Formula; Symmetry; Method; Mean atomic volume [Å³ per atom]
La₂RuCuZn; P2₁/m; r2SCAN; 23